Simulation summary

## ScBrI$_2$ (Cm)
DD-r2SCANH results
calculated bandgap: 4.62 eV

## Sc3AsS2Se4 (Cm), +0.75% uniaxial strain along [010]
HSE03 results
calculated bandgap: 1.31 eV

## BaPtH2 (R-3m, rhombohedral)
SCAN+rVV10 results
orientationally averaged effective hole mass (harmonic average): 0.639 m0

## ZnCd$_3$Te$_4$ (Pmm2)
r2SCAN+rVV10 results
calculated smallest direct gap: 1.262 eV

## Zn$_2$P$_2$Se$_5$S (P1)
rVV10 results
remark: doubtful
orientationally averaged effective hole mass (harmonic average): 0.661 m0

## KCu3SSe (P3m1)
MS0 results
average volume per atom: 24.5 Å3/atom

## WCdCa$_2$O$_6$ (I4/m), at a pressure of 6 GPa
hybrid DFT (HSE06) results
calculated bandgap: 4.27 eV

## GaB3As2BiSb (Cm)
PET-OMat-S (machine-learned potential) results
lowest ω$_{opt}$(Γ) (< 0 if imaginary): 55.85 cm⁻¹